Calculated properties

formula  space group  case  theory  calculated direct gap E_g,dir [eV]
NaYAsBr  R3m  (0001)-plane biaxial strain: -1%  HSE06  2.804
Cd2ZnS3  I-4m2  +3% [100] uniaxial strain  HSE06@PBE  2.197
BaAl2HfO6  R32  lattice parameters set to BaAl2TiO6 values  PBEsol+U  3.168
TlGeI3  R3m  on the lattice of CsGeI3  HSE06@PBE  1.180